Calculated properties

formula	symmetry	case	functional	remark	result
solution-phase reaction H2O + Ti(OH)3(NHTiF3) → Ti(OH)3(NH2) + TiF3(OH) (solvent: water)	-	undissociated molecules at 1 mol/L in pure water, no explicit solvent	ωB97M-V/SMD//B3LYP-D4	checked against only a few measurements	reaction free energy at 25 °C -84.0 kJ/mol; electronic reaction energy ΔE -76.5 kJ/mol
MgZnO2(Pmc21):Ta_Zn 6.25%, 1.3×10²¹ cm⁻³	-	ordered alloy, periodic array of neutral dopants, at the undoped r2SCAN lattice, site symmetry m, no spin-orbit coupling	TASK on r2SCAN geometries	the same calculation in HSE06 missed its lab check; another form is close in energy, and other methods may prefer it; dopant states pin the Fermi level, so the carrier count is an estimate	optical mass for E ∥ a in the rigid-band model of the undoped crystal at matched electron density 0.432 m0; rigid-band optical effective mass of the undoped host along the b axis at the same electron density 0.459 m0; optical effective mass for E ∥ c (pure host, rigid bands, equal electron count) 0.445 m0
bare Ru(0001)	-	reaction W(CO)5* → W(CO)4* + CO* (further dissociation; following W(CO)6 → W(CO)5* + CO*; the grafted W is bonded to four Ru of the surface), 1.01 nm² cell	RPBE//r2SCAN+rVV10	not checked against measurements; the saddle may be that of another motion	energy barrier from a local minimum to a saddle point, largest along the path 0.16 eV; E_a,rev (largest minimum-to-saddle rise) 0.16 eV
COOH adsorbed on Ir(211) precovered with 12.8 F per nm²	-	1.09 nm² cell	rev-vdW-DF2	this method missed its lab check on clean surfaces	formation energy relative to H2O(g), CH4(g) and H2(g) 1.06 eV; adsorption energy relative to that on the clean surface (positive = destabilized) 0.45 eV
a-In-Ga-O (cation ratio In:Ga = 1:2)	-	O atom (neighbours Ga at 1.80 Å (which has 4 O), Ga at 1.85 Å (4 O), In at 2.22 Å (6 O); 3.24 Å from the defect) at an O vacancy holding one H (charge +1; as H on metal; the missing O was bonded to 3 Ga; nearest metals Ga at 1.9 Å, Ga at 1.9 Å, Ga at 2.6 Å, In at 3.2 Å and Ga at 3.3 Å)	HSE06 on r2SCAN geometries	such values missed their lab check; a learned potential made the glass; the sign means little, as η is near 1	¹⁷O quadrupolar coupling constant C_Q -4.21 MHz; asymmetry parameter η of the electric field gradient tensor 0.94
distorted form of the adsorbate-free c-TaN(100) surface	-	surface Ta atom (bonded to 5 N, and to Cl of the adsorbate; 0.6 Å below the adsorbate-free surface's top heavy atom) beside intact adsorbed AlMe2Cl, coverage 0.65 per nm²	RPBE ΔSCF on r2SCAN+rVV10 geometries	its lab check passed, but had no case like this; the thin slab distorts; the surface is metastable, as it has a lower form; the slab is probably too thin, so it may be 0.4 eV off	Ta 4f7/2 chemical shift referenced to the substrate's own Ta 4f7/2 line -0.14 eV
isolated Nb adatom at the A-type step (square microfacet) of Pt(111)	-	-	r2SCAN+rVV10	this method missed its lab check on metal adatoms; the adatom is metastable, as it's lower once it enters or rearranges the surface; the slab's magnetism may be an artefact	ΔE_ads at the bottom of the step, from the free atom (negative for exothermic adsorption) -8.366 eV
monoclinic HfO2	P21/c, #14	pair made of a carbon substitutional on oxygen and a strontium substitutional on hafnium, in its lowest form at each charge	HSE	the pair may not be bound; the supercell may bias an open shell's anisotropy; not checked against measurements	lowest principal value of the force dipole tensor at defect charge q = -3, Fermi level at the top of the valence band (positive when it dilates the crystal) 20.1 eV; middle principal elastic dipole moment at charge -3, Fermi level at VBM (sign convention: positive expands the crystal) 28.7 eV; maximum eigenvalue of the elastic dipole tensor P_ij for q = -3 and E_F = E_VBM (positive = expansive) 37.9 eV